Compound; System; Functional; Remark; Result
amorphous indium zinc oxide with an atomic In:Zn ratio of 1:1; In atom (bonded to 5 O at 2.07 to 2.30 Å), melt-quench model no. 4, without defects; r2SCAN with semicore states; "such values missed their lab check, which had only other elements; a learned potential made the glass; the sign means little, as η is near 1"; ¹¹⁵In quadrupolar coupling constant C_Q -220 MHz
gas-phase reaction CH3OH → HCHO + H2; -; RPBE//PBE0-D3(BJ); the same calculation in ωB97M-V missed its lab check on main-group barriers; activation enthalpy ΔH‡ at 298 K, one step 334.4 kJ/mol
ion-pair dissociation of gaseous Ga(SiH3) into Ga⁺ and SiH3⁻ by electron impact; -; B2GP-PLYP-D3(BJ)//ωB97X-D3(BJ); not checked against measurements; thermochemical threshold Eth(0 K) 6.96 eV
bcc Mo(110) / D513 Pd2Al3(11-20) junction; stacking from bottom to top, 11:2 coincidence cell, strain ≤ 0.6%, close-packed rows rotated by 8° from one crystal to the next; r2SCAN; an idealized interface; "interlayer separation at the Mo/Pd2Al3 interface, Mo underneath 2.26 Å; nearest-neighbor Mo-Al separation between the lower Mo and the upper Pd2Al3 2.59 Å; nearest-neighbor Mo-Pd separation between the lower Mo and the upper Pd2Al3 2.71 Å"